Computed values

Compound; Theory; Minimum interfacial distance [Å]; Interface dipole (ID) [eV]
SiC(110) [F-43m] with a ThNi₂(10-11) overlayer; r2SCAN+rVV10; 2.03; -1.87
SrCaSn(001) with an YPd₃(111) overlayer; r2SCAN+rVV10; 2.72; 1.57
InSb(110) with a Pd₂₀Te₇(01-12) overlayer; r2SCAN+rVV10; 2.55; 0.14
trigonal Si₃N₄(10-10) with a Pd₄S(100) overlayer; r2SCAN+rVV10; 2.00; -0.16